NaTa3O8 (Ibam, No. 72), N_O center, Wyckoff position 16k (0.19, 0.36, 0.3)
functional: r2SCAN with HSE06 band edges
remark: further charges may be stable
trap level Et − Ev (+3/+2): 1.77 eV
trap depth Ec − Et (+3/+2): 2.46 eV
trap level Et − Ev (+2/-1): 1.81 eV
trap depth Ec − Et (+2/-1): 2.42 eV

NaAu(IO3)4 (P1, No. 1), H_i center
functional: HSE
trap level Et − Ev (+1/0): 2.62 eV
trap depth Ec − Et (+1/0): 0.97 eV
trap level Et − Ev (0/-1): 3.13 eV
trap depth Ec − Et (0/-1): 0.46 eV

Zr0.938Ru0.062O2 (P21/c), random alloy
functional: r²SCAN
mean separation between nearest-neighbor zirconium and oxygen atoms: 2.16 Å
mean separation between nearest-neighbor ruthenium and oxygen atoms: 2.15 Å

Ba2Sc2(B2O5)(BO3)2 (C2/c, No. 15), single B ↔ Sc site swap, charge: 0
functional: r²SCAN
remark: ends as another defect, in which an exchanged atom lies far from the site that it was given
ΔE for site exchange of a nearby atom pair: 2.86 eV

Dy2Au2In(110) surface (P4/mbm, No. 127), outermost layer Dy, subsurface 2 In and, on the other side, outermost layer Au, subsurface Dy2Au2
functional: r²SCAN
surface energy averaged over both terminations: 1.29 J/m^2
mean direction-averaged surface stress (tensile positive): 1.5 N/m

monoclinic HfO2 (P21/c), Ca on Hf's site next to Nb on Hf's site
functional: HSE
remark: the host may rearrange around Ca_Hf–Nb_Hf(+1)
metastable trap level Et − Ev (+1/0): 1.22 eV
metastable trap depth Ec − Et (+1/0): 4.46 eV

NaCuTiS3 (Pnma, No. 62), Mg_Na center, under the most favorable growth conditions for the defect
functional: r2SCAN with HSE06 band edges
remark: further charges may be stable
formation energy with the Fermi level at midgap: 0.58 eV

Cu2GaAlSe4 (I-42m, No. 121), V_Cu center, under the most favorable growth conditions for the defect
functional: r2SCAN with HSE06 band edges
formation energy with the Fermi level at midgap: -0.27 eV

Sc4Pd2CuGa(10-11) surface (R-3m, No. 166), outermost layer a half layer of Cu, subsurface Sc
functional: r²SCAN
direction-averaged surface stress (tensile positive): 1.0 N/m

Sr6SeS5 (C2/m, No. 12), V_S center, Wyckoff position 4g (0, 0.33, 0)
functional: r2SCAN+rVV10 with HSE06 band edges
remark: further charges may be stable
trap level Et − Ev (+2/+1): 1.57 eV
trap depth Ec − Et (+2/+1): 1.78 eV
trap level Et − Ev (+1/0): 2.86 eV
trap depth Ec − Et (+1/0): 0.50 eV

Sr6YSc(BO3)6(10-11) surface (R-3, No. 148), outermost layer a half layer of ScO2, subsurface O
functional: r²SCAN
occupied surface-state energy referenced to the valence band top: 1.11 eV
onset of empty surface states below the bulk CB edge: 0.65 eV
direction-averaged surface stress (tensile positive): -0.1 N/m

GdOAt (P4/nmm, No. 129)
functional: r2SCAN+rVV10
E_exfol: 17.2 meV Å⁻²
exfoliation energy per atom: 46 meV atom⁻¹
monolayer IP: 5.91 eV

fresnoite-type Ba2VSi2O8(110) surface, outermost layer SiO, subsurface 2 O, from the bulk band edges
functional: HSE
E_vac − E_CBM: 2.1 eV

AuSbTe (C2/c), (001) surface, ending in Te over Au, from the bulk band edges
functional: r2SCAN+rVV10
E_vac − E_CBM: 5.2 eV

GdVxGa1−xO3 (x = 0.5) (Pnma, No. 62), disordered solid solution
functional: r2SCAN+U
mean absolute spin magnetic moment within Gd atomic spheres: 6.85 Bohr magnetons
mean absolute spin magnetic moment within V atomic spheres: 1.50 Bohr magnetons

HfS3 (P21/m, No. 11), Cl_S center, 2e site at (0.74, 0.25, 0.45), most favorable growth conditions for the defect
functional: r2SCAN+rVV10 with HSE06 band edges
remark: further charges may be stable
formation energy with the Fermi level at midgap: 0.74 eV

MnNi3Al2 (P-3m1), (01-12) surface, ending in MnNi3Al2 over MnNi3Al2
functional: r²SCAN
direction-averaged surface stress (tensile positive): 2.6 N/m

Sb3AsTe6 (P21/m), (10-2) surface, ending in Te over Te and Te, from the bulk band edges
functional: r2SCAN+rVV10
E_vac − E_CBM: 4.5 eV

SrCaNi3 (P3m1)
functional: r2SCAN+rVV10
monolayer thickness between outermost atomic centers: 4.56 Å
layer strain upon isolation from the bulk: 0.3 %
bulk interlayer spacing: 8.32 Å
d_min (interlayer, atom to atom): 4.33 Å

GaPSeS3 (P1, No. 1), Se_i center
functional: r2SCAN with HSE06 band edges
remark: further charges may be stable
zero-phonon line (ZPL) for electron capture at q = +2: 2.36 eV
relaxation energy for electron capture in charge state +2: 1.07 eV
average phonon energy for electron capture in charge state +2: 21 meV
classical barrier for electron capture by multiphonon emission at a center of charge +2: 0.39 eV
emission peak energy for radiative electron capture in charge state +2: 1.29 eV
emission bandwidth at 300 K for electron capture by a center of charge +2: 0.57 eV

RbCu2VS4 (Ama2, No. 40), Mo_V center
functional: r2SCAN with HSE06 band edges
remark: further charges may be stable
emission FWHM at 300 K for hole capture in charge state 0: 0.28 eV

Be2GeSiAs4(001) surface (I-4, No. 82), outermost layer a half layer of As, subsurface BeGe, from the bulk band edges
functional: r²SCAN
valence band maximum below the vacuum level: 5.4 eV

CoPd7(101) surface (I4/mmm, No. 139), outermost layer a half layer of Co, subsurface Pd
functional: r²SCAN
workfunction: 4.8 eV

ZrCr5P3(001) surface (P21/m, No. 11), outermost layer Cr, subsurface Cr and P
functional: r²SCAN
workfunction: 3.7 eV